PBEsol gives substitutional Fe on the Al site in tau-MnAl (substitution level 1/16) (remark: doubtful) a net μ_spin per cell of 38.57 μB.

PBEsol gives SrNi2Ga2 [Fddd] a mean density of states in a window of roughly ±0.2 eV centred on EF of 0.590 states/eV per atom.

PET-OMat-S (machine-learned potential) predicts that substitutional Sb on the Sn site (site 2 of 2) in tetragonal NbPd12Sn3 [P4/mmm, #123] (substitution level 1/6) has a substitution energy E_sub of 0.60 eV.

PBEsol+SOC gives the (001) surface of monoclinic Mn5Fe2 [C2/c, #15] (d_slab = 6.2 Å) (remark: doubtful) a work function of 4.24 eV.

PBEsol gives the (001) surface of orthorhombic LaRuIn4 [Pmma, #51] (d_slab = 22.2 Å) a work function of 3.41 eV.

TM gives the (10-10) surface of HfNiAuAl [P-3m1] (3.7 Å film) (remark: doubtful: it includes the strain energy of another functional's geometry) an E_surf of 2.54 J m⁻².

HISS gives the (100) surface of tetragonal KAg2VO4 [I-42m, #121] (d_slab = 11.6 Å) a calculated energy gap of 3.36 eV.

HSE06 gives Si substituting for Ge in Ca5GaGe2 [I4/mcm] (1 in 8) (remark: doubtful: it includes the strain energy of another functional's geometry) a substitution energy E_sub of 0.38 eV.

WC gives Cs4IrS2O2 [P-1] a net magnetic moment μ of 0.11 Bohr magnetons per atom.

r²SCAN+SOC predicts that a neutral interstitial H atom in triclinic Nb4Ru [P-1, #2] (35-atom supercell, Ru-rich conditions) (remark: doubtful: it includes the strain energy of another functional's geometry) has a defect formation enthalpy ΔHf of -0.14 eV.

HISS gives Au2Cu4Sn5Bi [P3m1] a mean density of states in a window of roughly ±0.4 eV centred on EF of 0.300 states/eV per atom.

r²SCAN predicts that the (100) surface of tetragonal IrPd3 [I4/mmm, #139] (d_slab = 5.8 Å) has an E_surf of 2.03 J m⁻².